First-principles data

crystal & space group & case & functional & remark & result \\
\hline
scandium gold selenide Sc$_{4}$AuSe$_{3}$ & P2/c & - & r2SCAN+SOC & - & density of states within about 0.4 eV of the Fermi level 0.521 states/eV per atom \\
barium platinum gold arsenide BaPtAuAs$_{2}$ & P4/nmm & - & DFT-PBEsol & - & density of states within about 0.4 eV of the Fermi level 0.310 states/eV per atom \\
scandium titanium niobium germanide Sc$_{2}$TiNbGe$_{2}$ & P$\bar{4}$m2 & substitutional tantalum on the scandium site (Ta$_{Sc}$), on 1 of 8 sublattice sites & vdW-DF3-opt1 & - & density of states within about 0.4 eV of the Fermi level 0.753 states/eV per atom \\
Ti3TaMo8 & Immm & Fe substituting for Mo (next to 4 Mo, 1 Ta and 3 Ti), 1 in 24 & vdW-DF2 & - & density of states within about 0.4 eV of the Fermi level 0.820 states/eV per atom \\
Zr5Te4 & I4/m & P substituting for Te, 1 in 12 & r2SCAN+SOC & - & density of states within about 0.4 eV of the Fermi level 0.667 states/eV per atom \\
NbCoAl intermetallic & Amm2 & neutral cobalt monovacancy (V$_{Co}$) (site 1 of 3), 36-site supercell & DFT-PBEsol & - & density of states within about 0.4 eV of the Fermi level 0.969 states/eV per atom \\
lanthanum manganese rhodium antimonide La$_{2}$MnRh$_{3}$Sb$_{4}$ & C222 & substitutional silver on the rhodium site (Ag$_{Rh}$) (5-fold site), on 1 of 9 sublattice sites & DFT (r2SCAN) & - & density of states within about 0.4 eV of the Fermi level 0.426 states/eV per atom; spin polarisation near the Fermi level -1.11 %; net spin moment of the cell 12.16 μB; largest spin moment on one atom 4.062 μB \\
CrMnAl & I4mm & V substituting for Cr, 1 in 9 & hybrid DFT (HSE06) & - & density of states within about 0.4 eV of the Fermi level 0.404 states/eV per atom \\
SrCuGe & P4/nmm & - & r2SCAN-L & - & density of states within about 0.4 eV of the Fermi level 0.514 states/eV per atom \\
Hf$_{5}$Ga$_{6}$ intermetallic & Cmmm & neutral hafnium monovacancy (V$_{Hf}$) (site 2 of 3), 44-site supercell & DFT (r2SCAN) & - & density of states within about 0.4 eV of the Fermi level 0.465 states/eV per atom \\
Ru$_{2}$CoNiAl$_{4}$ intermetallic & P4/mmm & substitutional palladium on the ruthenium site (Pd$_{Ru}$) (site 1 of 2), on 1 of 8 sublattice sites & DFT (r2SCAN) & - & density of states within about 0.4 eV of the Fermi level 0.248 states/eV per atom \\
Ti$_{2}$CoCu$_{3}$Al$_{2}$ intermetallic & Pm & - & r2SCAN+rVV10 & - & density of states within about 0.4 eV of the Fermi level 0.639 states/eV per atom \\
CuAl$_{4}$ intermetallic & I4/mmm & neutral aluminum antisite on the copper site (Al$_{Cu}$), 25-site supercell & LDA+U & doubtful: the k-mesh, or the interpolation on it, may be too coarse & density of states within about 0.4 eV of the Fermi level 0.331 states/eV per atom \\
Ba2Mg6Sn3 & P31m & Mn substituting for Mg (7-fold site), 1 in 18 & DFT (r2SCAN) & - & density of states within about 0.4 eV of the Fermi level 0.332 states/eV per atom; spin polarisation near the Fermi level -0.76 %; net spin moment of the cell 3.906 μB; largest spin moment on one atom 4.491 μB \\
BaPdGa intermetallic & P6$_{3}$/mmc & substitutional strontium on the barium site (Sr$_{Ba}$), dopant: Sr, 25% & vdW-DF2 & - & density of states within about 0.4 eV of the Fermi level 0.796 states/eV per atom \\
potassium zinc fluoride K$_{3}$ZnF$_{6}$ & I4/m & neutral native fluorine interstitial (F$_{i}$), 30-site supercell & DFT (r2SCAN) & - & density of states within about 0.4 eV of the Fermi level 0.487 states/eV per atom \\
TiNb$_{2}$WAl$_{12}$ intermetallic & Cmm2 & neutral niobium antisite on the aluminum site (Nb$_{Al}$) (next to 8 Al, 1 Nb, 1 Ti and 2 W), 48-site supercell & HSE12s & - & density of states within about 0.4 eV of the Fermi level 0.194 states/eV per atom \\
A15-type V$_{3}$Ge & - & substitutional lutetium on the vanadium site (Lu$_{V}$), on 1 of 24 sublattice sites & rev-vdW-DF2 & - & density of states within about 0.4 eV of the Fermi level 1.203 states/eV per atom \\
MoN (molybdenum mononitride) & P31c & substitutional platinum on the molybdenum site (Pt$_{Mo}$) (site 1 of 2), on 1 of 24 sublattice sites & optB88-vdW & - & density of states within about 0.4 eV of the Fermi level 0.384 states/eV per atom \\
Ca$_{2}$Mg$_{25}$Sc$_{18}$Ru$_{9}$ intermetallic & Cm & two dopants in close proximity & DFT (r2SCAN) & - & density of states within about 0.4 eV of the Fermi level 0.432 states/eV per atom; interaction energy of the pair (negative for attraction) 0.238 eV \\
barium cobalt arsenide BaCo$_{6}$As$_{4}$ & I4/mmm & substitutional gallium on the arsenic site (Ga$_{As}$) (4-fold site), on 1 of 16 sublattice sites & DFT (r2SCAN) & - & density of states within about 0.4 eV of the Fermi level 0.650 states/eV per atom \\
YCu$_{3}$Ga$_{2}$ intermetallic & P6/mmm & substitutional tin on the gallium site (Sn$_{Ga}$), on 1 of 12 sublattice sites & hybrid DFT (HSE06) & - & density of states within about 0.4 eV of the Fermi level 0.374 states/eV per atom \\
hafnium iron silicide Hf$_{4}$FeSi & P4/mcc & - & GAM & - & density of states within about 0.4 eV of the Fermi level 1.009 states/eV per atom \\
BaSi2 & P6/mmm & Ca substituting for Ba, 1 in 12 & DFT-PBEsol & - & density of states within about 0.4 eV of the Fermi level 0.534 states/eV per atom \\